Crystal; Symmetry; Case; Functional; Remark; Result
PbCaF6; Fm-3m, cubic; 4 GPa; GGA-PBEsol; -; average volume per atom 18.9 Å^3/atom
CdAg2GeS4; I-4, tetragonal; under biaxial strain of +2.25% in the (001) plane, other dimensions fixed; HSE; -; "mean distance to the closest neighbouring atom 2.385 Å; minimum first-shell distance around Ag 2.601 Å; maximum first-shell Ag–neighbour separation r_max 2.673 Å"
ZnHgMg2Se4; R3m, rhombohedral; -; PET-MAD-S 1.6 (machine-learned potential); without LO-TO splitting; maximum zone-center phonon frequency (no LO-TO splitting) 325 cm⁻¹
ScGeTe3; P-31m, trigonal; -; ωB97X; -; calculated bandgap energy 4.82 eV
Ni4PdSc; F-43m, cubic; uniaxial [110] strain of -1.5%; r²SCAN; -; average volume per atom 12.5 Å^3/atom
La2Al3Ga; Pmm2; -; r²SCAN; -; "density 4.698 g/cm3; mean distance to the closest neighbouring atom 2.810 Å; length of lattice vector a 4.406 Å; b 4.500 Å; c-axis length 7.637 Å; mean distance between the gallium site and the 3 closest atoms 2.528 Å"
AlGa2AuSc3Ge2; Amm2, orthorhombic; -; DFT-LDA; -; average DOS within approximately ±0.2 eV of the Fermi level 0.470 states/eV per atom
AlB2N2P; I-4m2, tetragonal; uniaxial [110] strain of -1.5%; r²SCAN; without LO-TO splitting; maximum zone-center phonon frequency (no LO-TO splitting) 964 cm⁻¹
GaCuK2F6; C2/m, monoclinic; -; r²SCAN; -; static dielectric constant κ 4.2
Cd3HgSTe3; P3m1, trigonal; -; GGA-PBEsol; -; "elastic stiffness coefficient c44 11.81 GPa; Poisson's ratio (Voigt–Reuss–Hill average) 0.360; longitudinal sound speed in the polycrystalline material 3.163 km s⁻¹; transverse wave speed cT in a polycrystalline solid 1.479 km s⁻¹; Debye temperature derived from elastic moduli 156.5 K"
AlInBeSe4; I-4, tetragonal; -; mBJ; -; calculated bandgap energy 2.48 eV
PbSbO2I; P21/m; -; DFT-LDA; -; formation energy from the elements -1.25 eV atom⁻¹